N dangling bond (backed by two Si) near the interface of nitrided SiO2 on Si0.75Ge0.25(110) strained to Si, 0.3 Å into the amorphous SiO2 from interface 2, total charge 0, reaction: N-H → bare N + H in a nearby bond; r²SCAN (remark: one path at one site in one model; the bonds that change differ from those named; not checked against measurements); forward energy barrier 3.01 eV; activation energy for the reverse reaction, E_a,r 2.29 eV; energy difference between final and initial states, E_f − E_i 0.72 eV
N dangling-bond defect (two Si back bonds) near the nitrogen-incorporated SiO₂/Si(110) interface, 0.3 Å into the amorphous SiO2 from interface 2, total charge 0, reaction: N• + H2 → N-H + H; HISS (remark: one path at one site in one model; the released atom ends up bonded, not free; not checked against measurements); forward energy barrier 0.54 eV; activation energy for the reverse reaction, E_a,r 1.68 eV; energy difference between final and initial states, E_f − E_i -1.13 eV
carbon dangling bond (C on a top-layer Si site, with three C neighbors) near the interface between SiO₂ and the polar faces of 4H-SiC (model 4), 0.9 Å into the 4H-SiC from interface 1, the Si face, (0001), of 4H-SiC against SiO2, total charge 0, reaction: C-H + H2O → C-OH + H2; r2SCAN+rVV10 (remark: one path at one site in one model; not checked against measurements); forward energy barrier 4.64 eV
non-defect Ga-O bond near the interface of a-In₃GaZn₂O₈ covered by a-Al₂O₃, 0.4 Å into the amorphous Al2O3 from interface 1, total charge 0, reaction: Ga-O + HF → Ga-F + H-O; HSE06 (remark: one path at one site in one model; an end point may not be fully relaxed; not checked against measurements); forward energy barrier 0.20 eV; activation energy for the reverse reaction, E_a,r 0.06 eV; energy difference between final and initial states, E_f − E_i 0.14 eV
a regular O atom near the interface of amorphous HfO2 on amorphous InGaZnO4, 3.3 Å into the amorphous HfO2 from interface 2, total charge +1, reaction: O-H → H on another O, sought towards the channel's middle; HSE06 (remark: one path at one site in one model; the reactants have a lower arrangement; not checked against measurements); forward energy barrier 0.09 eV
threefold-coordinated Ge atom with one dangling bond and three Ge neighbours, near the interface between GeO₂ and Ge(001) (model no. 2), 2.3 Å into the Ge from interface 1, total charge 0, reaction: Ge• + H2 → Ge-H + H; r2SCAN+rVV10 (remark: one path at one site in one model; the released atom ends up bonded, not free; not checked against measurements); forward energy barrier 1.11 eV
a Ge dangling bond (backed by two Si and one Ge) near the interface of SiO2 on relaxed Si0.25Ge0.75(001), 0.9 Å into the Si0.25Ge0.75 from interface 1, total charge 0, reaction: Ge-H → bare Ge + H in a nearby bond; r²SCAN (remark: one path at one site in one model; the same calculation in HSE06 missed its lab check); forward energy barrier 2.12 eV
threefold-coordinated N with a dangling bond (bonded to three Ga) near the Al₂O₃/GaN(0001) interface, 1.0 Å into the GaN from interface 2, the N face, (000-1), of GaN against Al2O3, total charge +1, reaction: among the atoms of N-H + H on an anion, a step that breaks N-H, O-H, Al-O, Al-O and Al-O and forms N-H, O-Al and O-H; HSE06 (remark: one path at one site in one model; a more direct path may be much lower; more than one step, with one saddle converged; the reactants have a lower arrangement; not checked against measurements); forward energy barrier 0.87 eV
Si DB backed by three Si atoms near the Si(001)/HfO₂ interface, 0.6 Å into the Si from interface 1, the upper (001) face of Si against HfO2, total charge 0, reaction: Si-H → H in one of that atom's back bonds; HSE06 (remark: one path at one site in one model; this method missed its lab check); forward energy barrier 1.50 eV; activation energy for the reverse reaction, E_a,r 0.11 eV; energy difference between final and initial states, E_f − E_i 1.39 eV
non-defect Al-O bond near the interface of a-InGaZnO₄ covered by a-Al₂O₃, 0.8 Å into the amorphous Al2O3 from interface 2, total charge 0, reaction: Al-O + H2 → Al-H + H-O; r²SCAN (remark: one path at one site in one model; a doubtful saddle; no saddle lies above both ends; not checked against measurements); forward energy barrier 0.56 eV; activation energy for the reverse reaction, E_a,r 0.00 eV
threefold-coordinated Si atom (Si_3≡Si•) near the interface of HfO₂/SiO₂ on Si(001), 0.6 Å into the Si from interface 4, the lower (001) face of Si against SiO2, total charge 0, reaction: Si-H → bare Si + H on a nearby anion; HSE06 (remark: one path at one site in one model; this method missed its lab check); forward energy barrier 2.22 eV
Si DB (back bonds: 2 Ge, 1 Si) near the HfO₂/SiO₂/Si₀.₇₅Ge₀.₂₅(001) interface (Si₀.₇₅Ge₀.₂₅ pseudomorphic to Si), 0.6 Å into the Si0.75Ge0.25 from interface 4, the lower (001) face of Si0.75Ge0.25 against SiO2, total charge 0, reaction: Si• + HF → Si-F + H; LC-ωPBE (remark: one path at one site in one model; a route with other bond changes is lower; the released atom ends up bonded, not free; not checked against measurements); forward energy barrier 1.92 eV; activation energy for the reverse reaction, E_a,r 1.82 eV